ZrPtSi [#62] was studied in PBEsol, where its formation energy per atom equals -1.24 eV atom⁻¹.

Within HSEsol, BiSb5Te9 [#8] is found to have a calculated direct gap E_g,dir of 0.382 eV.

ThBi2 (100) [#129] (film thickness 9.0 Å) was studied in r2SCAN, where its calculated bandgap energy equals 0.00 eV.

TiVS4 [#10] was studied in LDA, where its mean density of states in a window of roughly ±0.2 eV centred on E_F equals 0.593 states/eV per atom.

Within PBEsol, the (010) surface of Y2ScGaN4 [Cm] (6.5 Å film) is found to have an E_vac − E_CBM of 1.99 eV.

BaZrS3 [P3m1] was studied in PBEsol, where its a-axis lattice constant equals 4.470 Å, its cell length c equals 7.153 Å, its mass density equals 4.356 g/cm3, its mean nearest-neighbor separation equals 2.659 Å and its smallest interatomic separation equals 2.391 Å.

Within PBE, a neutral calcium vacancy in CaMn2Te3 [#164] (24 atoms per supercell) (remark: not the ground state) is found to have a mean density of states in a window of roughly ±0.4 eV centred on E_F of 0.346 states/eV per atom, a spin polarisation near the Fermi level of 55.92 %, a M_tot per cell of 37.79 μB and a largest local magnetic moment (spin contribution) of 4.718 μB.

Within optB88-vdW, a substitutional strontium impurity at the lanthanum site in 2H-LaBr2 (1-in-8 replacement) (remark: doubtful: it includes the strain energy of another functional's geometry) is found to have a substitutional energy of -0.69 eV.

Within PBEsol, perovskite NaMgF3 (001) [#62] (film thickness 5.4 Å) is found to have an E_vac − E_CBM of 2.06 eV.

Pb substituting for Al in MgInAlO4 [R3m] (1 in 4) was studied in LDA (remark: doubtful: it includes the strain energy of another functional's geometry), where its substitutional energy equals 7.12 eV.

Ni2AlAs [#26] was studied in MACE-MPA-0 (machine-learned potential), where its atomic volume equals 13.7 Å³/atom.

Within PBE, scheelite-type YVO4 (remark: doubtful: it includes the strain energy of another functional's geometry) is found to have a formation energy per atom of -2.96 eV atom⁻¹.